{"compound": "tetragonal Ca2Ba2As2O", "space_group": "I4/mmm", "method": "SCAN", "computed minimum vertical band gap [eV]": 0.826}
{"compound": "t-HfO2", "system": "-3.6% biaxial strain parallel to (001)", "method": "PBEsol", "wavenumber of the lowest-lying optical phonon at the Brillouin zone centre (negative if imaginary) [1/cm]": 119.5, "lattice thermal conductivity κL along c at 300 K [W m-1 K-1]": 6.220, "lab value": "unstrained HfO2 (phase not stated): thermal conductivity = 1.73 W/(m K) (ceramic, density 9.0 g/cm3)"}
{"compound": "tetragonal BiScO2I2", "space_group": "P4mm", "system": "lattice parameters set to YBiO2I2 values", "method": "rVV10", "computed VBM–CBM gap [eV]": 1.50}
{"compound": "trigonal Cu3O", "space_group": "P-31m", "method": "HISS", "wavenumber of the lowest-lying optical phonon at the Brillouin zone centre (negative if imaginary) [1/cm]": 108.2}
{"compound": "TlInZnSiTe4", "space_group": "I222", "system": "+1% uniaxial strain along [100]", "method": "SevenNet-l3i5 (machine-learned potential)", "total energy per atom referenced to zero strain [meV atom⁻¹]": 0.469, "uniaxial tensile stress (negative in compression) [GPa]": 0.471}
{"compound": "PbHg2MgTeS3", "space_group": "P1", "method": "PBEsol", "atomic volume [Å3/atom]": 27.5}
{"compound": "HfTa2Nb3C6", "space_group": "P4/mmm", "method": "PBEsol", "wavenumber of the lowest-lying optical phonon at the Brillouin zone centre (negative if imaginary) [1/cm]": 92.54, "phonon-limited in-plane resistivity ρab at 300 K [μΩ cm]": 21.16, "phonon contribution to the c-axis resistivity at 300 K [μΩ cm]": 18.21, "electron-phonon coupling constant λ": 0.748, "electron MFP at 300 K [nm]": 4.350}
{"compound": "LaZr2Ir2", "space_group": "I4/mmm", "system": "at 3 GPa", "method": "r2SCAN", "lattice constant a [Å]": 4.534, "cell parameter along the c axis [Å]": 10.87, "mass density [g/cm³]": 10.49, "mean nearest-neighbour (NN) spacing [Å]": 2.798, "shortest bond length from Zr to its first coordination sphere [Å]": 2.676, "d_max from Zr to its first coordination shell [Å]": 2.676}
{"compound": "tetragonal Al3AgCo2", "space_group": "P4/mmm", "method": "HSE12", "DOS within ~0.2 eV of EF [states/eV per atom]": 0.259}
{"compound": "rhombohedral AgTaTiC", "space_group": "R3m", "method": "r2SCAN+rVV10", "basal-plane ρλ [10⁻¹⁶ Ω m²]": 37.03, "ρ0λ along c [10⁻¹⁶ Ω m²]": 54.31}
{"compound": "rhombohedral In3AlMg2Se8", "space_group": "R-3m", "method": "PBEsol", "formation energy per atom [eV/atom]": -0.76}
{"compound": "tetragonal BeTe", "space_group": "P42/mnm", "method": "r2SCAN", "formation energy per atom [eV/atom]": -0.40}
{"compound": "A15 IrTi3", "method": "r2SCAN", "wavenumber of the lowest-lying optical phonon at the Brillouin zone centre (negative if imaginary) [1/cm]": 97.80}
{"compound": "monoclinic ScClIBr", "space_group": "C2", "method": "rev-vdW-DF2", "atomic volume [Å3/atom]": 32.5}
{"compound": "triclinic Ag2SrSiSSe3", "space_group": "P1", "method": "HSE06", "computed minimum vertical band gap [eV]": 1.750, "direction-averaged hole mass mh (harmonic mean) [m₀]": 0.354}
{"compound": "orthorhombic PdTiGeSi", "space_group": "Pmn21", "method": "PBEsol", "formation energy per atom [eV/atom]": -0.49}